Calculated properties

With r²SCAN+rVV10//rev-vdW-DF2, we obtain for CH3(ads) on Ru(0001) at a preadsorbed p-cymene coverage of 0.6 nm⁻² (1.59 nm² cell, cymene: p-cymene) (remark: the same calculation in rev-vdW-DF2 missed its lab check on clean surfaces) a binding energy to the surface (negative if bound) of -2.34 eV.